First-principles data

formula; symmetry; method; result
BaWF6; C2/m; r2SCAN+U; μ_W 0.92 μ_B
Co5Rh2; C2/c; r²SCAN; μ_Rh 0.88 μ_B
Co2AgZn3; Cmmm; r²SCAN; μ_Co 1.65 μ_B
Mn2CoGe; P4/mmm; r²SCAN; "μ_Mn 3.55 μ_B; μ_Co 1.92 μ_B; μ_Ge -0.12 μ_B"
FeTc2O8; C2/m; r2SCAN+rVV10; "μ_Fe 3.59 μ_B; μ_Tc -0.06 μ_B"
Na2MgPuCl8; P2/m; r2SCAN+rVV10; μ_Pu 3.87 μ_B
C14H38N8NiO12; P-1; r2SCAN+rVV10; μ_Ni 1.61 μ_B
NpIClF; R3m; r2SCAN+rVV10; μ_Np 3.50 μ_B
Li2NpSnBr8; P-1; r2SCAN+rVV10; μ_Np 2.98 μ_B
CrCo2Ir; Amm2; r²SCAN; μ_Ir 0.47 μ_B
Na4Mn3CrS8; C2/m; r²SCAN; μ_Cr -2.70 μ_B
CuRhAsO6; P-31c; r²SCAN; "μ_Cu 0.85 μ_B; μ_Rh 0.65 μ_B; μ_O 0.21 μ_B"